Simulation summary

| Formula | Symmetry | Case | Functional | Remark | Result |
|---|---|---|---|---|---|
| cubic gallium(III) arsenide | - | Mn substitutional on Ga, lowest-energy configuration for each charge state | HSE | - | change in defect formation energy at -1.5% volumetric strain under hydrostatic deformation, charge state -1, Fermi level at the VBM 33 meV; change in defect formation energy at +1.5% volumetric strain under hydrostatic deformation, charge state -1, Fermi level at the VBM -34 meV; formation energy relative to the unstrained crystal at -2% biaxial strain in the (001) plane, most stable orientation, defect charge -1, Fermi energy at the valence band edge -41 meV; formation energy relative to the unstrained crystal at +2% biaxial strain in the (001) plane, most stable orientation, defect charge -1, Fermi energy at the valence band edge -199 meV; formation enthalpy change of the defect in charge state -1 with uniaxial loading along [110] to -1% strain, preferred orientation, Fermi energy at the valence-band edge -48 meV; formation enthalpy change of the defect in charge state -1 with uniaxial loading along [110] to +1% strain, preferred orientation, Fermi energy at the valence-band edge -48 meV |
| Si2N2O | Cmc21 | B on Si's site, in its lowest form at each charge | HSE | not checked against measurements | change in defect formation energy at -1.5% volumetric strain under hydrostatic deformation, charge state -1, Fermi level at the VBM -85 meV; change in defect formation energy at +1.5% volumetric strain under hydrostatic deformation, charge state -1, Fermi level at the VBM 102 meV; change in defect formation energy at -2% biaxial strain in the (001) plane for charge state -1, with the Fermi level at the VBM -137 meV; change in defect formation energy at +2% biaxial strain in the (001) plane for charge state -1, with the Fermi level at the VBM 260 meV; ΔEf (q = -1, EF = E_VBM) at -1% strain under uniaxial stress along [100] -26 meV; ΔEf (q = -1, EF = E_VBM) at +1% strain under uniaxial stress along [100] 27 meV |
| khatyrkite (copper dialuminide) | - | Zn substitutional on Al | GGA-PBEsol | not checked against measurements | formation energy change ΔE_form for a -1.5% hydrostatic change in cell volume -12 meV; formation energy change ΔE_form for a +1.5% hydrostatic change in cell volume 11 meV; E_f(ε) − E_f(0) for biaxial strain ε = -2% in the (001) plane 4 meV; E_f(ε) − E_f(0) for biaxial strain ε = +2% in the (001) plane -25 meV; strain-induced shift in formation energy, uniaxial stress along [100], ε = -1% 2 meV; strain-induced shift in formation energy, uniaxial stress along [100], ε = +1% -4 meV |
| beta-trisilicon tetranitride | - | vanadium substitutional on Si, lowest-energy configuration for each charge state | HSE | the supercell may bias an open shell's anisotropy; not checked against measurements | change in defect formation energy at -1.5% volumetric strain under hydrostatic deformation, charge state -1, Fermi level at the VBM 204 meV; change in defect formation energy at +1.5% volumetric strain under hydrostatic deformation, charge state -1, Fermi level at the VBM -204 meV; change in defect formation energy at -2% biaxial strain in the (001) plane for charge state -1, with the Fermi level at the VBM 294 meV; change in defect formation energy at +2% biaxial strain in the (001) plane for charge state -1, with the Fermi level at the VBM -369 meV; formation enthalpy change of the defect in charge state -1 with uniaxial loading along [100] to -1% strain, preferred orientation, Fermi energy at the valence-band edge 10 meV; formation enthalpy change of the defect in charge state -1 with uniaxial loading along [100] to +1% strain, preferred orientation, Fermi energy at the valence-band edge -98 meV |